DFT results

α-In2Se3-type single layer of GaInSeTe2 whose five atomic planes run Te, Ga, Se, In, Te from the bottom up, reversed state with the fourfold cation uppermost, in-plane lattice held at the polar value, polar state having the fourfold cation beneath; r²SCAN+rVV10 (remark: not checked against measurements; the reversed form is unstable); valence-band maximum (VBM) aligned to the vacuum above the slab (at a fraction 0.32 of the Γ→M line): -5.106 eV; M-valley conduction band edge Ec relative to the vacuum level on the upper side: -4.088 eV
a bilayer of GaSe-type Ga2SeTe (Te-Ga-Ga-Se from the bottom) on SnSe2 in AbC BaaB stacking, sites lettered from the bottom, anions in capitals, strained to a common lattice; optB86b-vdW (remark: not checked against measurements; rough, as the gap is nearly or fully closed); valence band maximum with respect to the top-surface vacuum level: -5.381 eV; conduction-band minimum (CBM) measured from the upper-surface vacuum level: -5.454 eV
monolayer boron phosphide on a polar monolayer of CuInP2Se6, 2×2 on 1×1 cells, the polar layer strained to fit, the polar layer's dipole towards boron phosphide, which lies on its side with the Cu; rev-vdW-DF2 (remark: not checked against measurements); valence band maximum with respect to the top-surface vacuum level: -5.321 eV; conduction-band minimum (CBM) measured from the upper-surface vacuum level: -4.509 eV
a bilayer of MoSiGeN4 (N-Si-N-Mo-N-Ge-N from the bottom) on WSi2N4 in AbBcBbA BaAcAaB stacking, sites lettered from the bottom, anions in capitals, strained to a common lattice; optB86b-vdW (remark: not checked against measurements); valence band maximum with respect to the top-surface vacuum level: -5.791 eV; conduction-band minimum (CBM) measured from the upper-surface vacuum level: -4.475 eV